Computed values

## Ti2PBi (space group P6_3/mmc, no. 194), Te_P, 1 out of 8
rev-vdW-DF2 results
near-Fermi-level density of states (DOS, window half-width ≈ 0.4 eV): 0.541 states/eV per atom

## Ti5InBi2 (space group C2/c), neutral Bi vacancy, 32-atom cell
rMS-RPBEl results
near-Fermi-level density of states (DOS, window half-width ≈ 0.4 eV): 1.023 states/eV per atom

## La2Cu2O5 (space group Pbam, no. 55), Zr_La, 1 out of 8
DFT (PBEsol) results
near-Fermi-level density of states (DOS, window half-width ≈ 0.4 eV): 0.266 states/eV per atom

## CaSn2 (space group R-3m)
MGGAC results
near-Fermi-level density of states (DOS, window half-width ≈ 0.4 eV): 0.209 states/eV per atom